DFT results

* indium gallium antimonide In₃Ga₅Sb₈ [No. 119]: B3LYP (remark: doubtful: it includes the strain energy of another functional's geometry) mixing energy relative to InSb and GaSb in the F4̄3m structure 18.95 meV per atom